Computed values

formula  space group  case  theory  result
Ca1 Nb1 O3  I4/mcm  -  OFR2  V/N 12.2 Å^3/atom
NaNiO2  P21/c  +1.5% shear strain between [100] and [010]  DFT (PBEsol)  theoretical electronic band gap 0.00 eV
Al4 As4 In1 Sb1  R3m  -1% isotropic strain within the (11-20) plane  r2SCAN meta-GGA  total energy per atom referenced to zero strain 2.233 meV/atom; average in-plane stress (tensile positive) -1.429 GPa
YPd2Al3  P6/mmm  +1.5% biaxial strain in the (10-10) plane  HSE06 hybrid DFT  theoretical electronic band gap 0.00 eV